At the r²SCAN level, tetragonal Zr4BiSb (I4mm, No. 107) shows a resistivity times mean free path along worst axis of 33.0 ×10⁻¹⁶ Ω m². According to r2SCAN+U, monoclinic BaLaCoO4 (Cm, No. 8) has a resistivity times mean free path along worst axis of 583 ×10⁻¹⁶ Ω m² and a spin polarisation of current of 100 %. According to r²SCAN, CuAuSb4 (P21/c) has a resistivity times mean free path along worst axis of 18.2 ×10⁻¹⁶ Ω m². At the r²SCAN level, Na4AuSn (Fmmm) shows a resistivity times mean free path along worst axis of 42.0 ×10⁻¹⁶ Ω m². According to r2SCAN+rVV10, monoclinic La4GeSb2Se (P2/m, No. 10) has a resistivity times mean free path along worst axis of 129 ×10⁻¹⁶ Ω m². At the r²SCAN level, tetragonal Mn2Co4Ga2C (I4/mmm, No. 139) shows a resistivity times mean free path along worst axis of 24.1 ×10⁻¹⁶ Ω m² and a spin polarisation of current of 100 %. At the r²SCAN level, trigonal ScCu2As2 (P-3m1, No. 164) shows a resistivity times mean free path along worst axis of 13.8 ×10⁻¹⁶ Ω m². At the r²SCAN level, hexagonal Ti4C2BiS (P-6m2, No. 187) shows a resistivity times mean free path along worst axis of 45.6 ×10⁻¹⁶ Ω m². According to r²SCAN, monoclinic IrIn (C2/m, No. 12) has a resistivity times mean free path along worst axis of 42.6 ×10⁻¹⁶ Ω m². According to r2SCAN+rVV10, tetragonal SrLa2Bi9 (P4/mmm, No. 123) has a resistivity times mean free path along worst axis of 17.7 ×10⁻¹⁶ Ω m². At the r2SCAN+rVV10 level, 3R-Ta2CS2 (R-3m) shows a resistivity times mean free path along worst axis of 127 ×10⁻¹⁶ Ω m². At the r²SCAN level, monoclinic Tb2Mo3Si4 (P2_1/c, No. 14) shows a resistivity times mean free path along worst axis of 57.5 ×10⁻¹⁶ Ω m². At the r²SCAN level, tetragonal Ni6AlAs (P4/mmm, No. 123) shows a resistivity times mean free path along worst axis of 39.7 ×10⁻¹⁶ Ω m². According to r²SCAN, Pd5AuAl3 (P63/mcm) has a resistivity times mean free path along worst axis of 14.6 ×10⁻¹⁶ Ω m². At the r2SCAN+rVV10 level, tetragonal ZrTe (P4/nmm, No. 129) shows a resistivity times mean free path along worst axis of 89.3 ×10⁻¹⁶ Ω m². According to r²SCAN, BaIr2Sn2 (P4/nmm) has a resistivity times mean free path along worst axis of 71.5 ×10⁻¹⁶ Ω m². At the r²SCAN level, rhombohedral Y2Mn17C3 (R3, No. 146) shows a resistivity times mean free path along worst axis of 49.6 ×10⁻¹⁶ Ω m² and a spin polarisation of current of 13 %. According to r²SCAN, monoclinic YZrNbN3 (P2_1/m, No. 11) has a resistivity times mean free path along worst axis of 54.8 ×10⁻¹⁶ Ω m². At the r²SCAN level, tetragonal MnRh4AuGa2 (P4/mmm, No. 123) shows a resistivity times mean free path along worst axis of 18.7 ×10⁻¹⁶ Ω m² and a spin polarisation of current of 31 %. According to r²SCAN, hexagonal Y3Ge5 (P-62c, No. 190) has a resistivity times mean free path along worst axis of 39.4 ×10⁻¹⁶ Ω m². At the r²SCAN level, tetragonal NiRhIr6 (P4/mmm, No. 123) shows a resistivity times mean free path along worst axis of 10.5 ×10⁻¹⁶ Ω m². At the r²SCAN level, rhombohedral Sr2YNi9 (R-3m, No. 166) shows a resistivity times mean free path along worst axis of 25.9 ×10⁻¹⁶ Ω m² and a spin polarisation of current of 0.0 %. According to r²SCAN, tetragonal TaNbNiRh (P4mm, No. 99) has a resistivity times mean free path along worst axis of 20.7 ×10⁻¹⁶ Ω m². According to r²SCAN, BaRhPdAl5 (Imm2) has a resistivity times mean free path along worst axis of 26.8 ×10⁻¹⁶ Ω m². At the r²SCAN level, PdSe (P42/mmc) shows a resistivity times mean free path along worst axis of 111 ×10⁻¹⁶ Ω m². According to r²SCAN, orthorhombic NbRu6Al5 (Immm, No. 71) has a resistivity times mean free path along worst axis of 15.8 ×10⁻¹⁶ Ω m². At the r2SCAN+rVV10 level, tetragonal InGa2Te4 (P-42m, No. 111) shows a resistivity times mean free path along worst axis of 50.6 ×10⁻¹⁶ Ω m². According to r2SCAN+rVV10, tetragonal SrFeC (P4/nmm, No. 129) has a resistivity times mean free path along worst axis of 247 ×10⁻¹⁶ Ω m². At the r²SCAN level, trigonal SrYNi2P2 (P-3m1, No. 164) shows a resistivity times mean free path along worst axis of 289 ×10⁻¹⁶ Ω m². According to r²SCAN, BaZn11 (I41/amd) has a resistivity times mean free path along worst axis of 29.7 ×10⁻¹⁶ Ω m². According to r²SCAN, Hf3PdN (Cmcm) has a resistivity times mean free path along worst axis of 24.8 ×10⁻¹⁶ Ω m². According to r²SCAN, rhombohedral Sr2Zn17 (R-3m, No. 166) has a resistivity times mean free path along worst axis of 17.7 ×10⁻¹⁶ Ω m².